ordered In0.5Ga0.5P0.5Sb0.5 (No. 11)
functional: PET-OMat-S (machine-learned potential)
remark: without LO-TO splitting
highest Γ-point phonon frequency: 299 cm^-1

cubic rhenium trioxide, at 12 gigapascals
functional: HSEsol
wavenumber of the lowest-lying optical phonon at the Brillouin zone centre (negative if imaginary): 392.2 cm^-1